First-principles data

compound & space group & case & method & remark & result \\
\hline
AlN & - & (Hf_Al–Si_Al) defect complex, charge +1, spin 1/2, about C1 symmetry, nucleus: Al with 4 N at 1.88 to 1.91 Å, 5.33 Å from the atom with the most spin & DD-PBE0 on HSE06 geometries & sensitive to the k-mesh & ²⁷Al quadrupolar coupling constant 1.68 MHz; integrated spin magnetization in the atom's Voronoi volume 0.004 electrons \\
α-Al2O3 & R-3c & Pt_Al, charge +2, spin 1/2, about C1 symmetry, nucleus: Al with 6 O at 1.84 to 1.97 Å, 3.35 Å from the atom with the most spin & HSE06 & - & ²⁷Al quadrupolar coupling constant -1.96 MHz; η 0.37; integrated spin magnetization in the atom's Voronoi volume -0.003 electrons; s contribution to the site's PAW-sphere spin magnetisation -0.001 electrons; local p-channel spin population (PAW-sphere projection) -0.002 electrons; d-projected spin magnetization within the atom's PAW sphere -0.001 electrons \\